DFT results

1. wurtzite gallium mononitride [P6_3mc], cadmium-fluorine pair (Cd_{Ga}–F_{N}), charge state 0, total spin 1/2, approximate point group C1: PBEsol on HSE06 geometries (remark: this charge is never the stable one) total net spin on cadmium atoms 0.10 electrons, total net spin on fluorine atoms 0.11 electrons, total net spin on gallium atoms 0.38 electrons, total net spin on nitrogen atoms 0.41 electrons